DFT results

Crystal & Symmetry & Case & Theory & Result \\
\hline
MgMoO$_6$Ta & P4$_2$nm, No. 102 & at T = 300 K & r2SCAN+U & frequency at 50% cumulative lattice thermal conductivity for 100 nm grains 90 cm-1; frequency at 90% cumulative lattice thermal conductivity for 100 nm grains 276 cm-1 \\
SbScTe$_3$ & Pnma, No. 62 & - & r2SCAN+rVV10 & F$_{vib}$(50 K) 20 meV atom⁻¹; F$_{vib}$(100 K) 13 meV atom⁻¹; F$_{vib}$(200 K) -16 meV atom⁻¹; F$_{vib}$(298 K) -56 meV atom⁻¹; F$_{vib}$(600 K) -224 meV atom⁻¹; F$_{vib}$(1000 K) -506 meV atom⁻¹ \\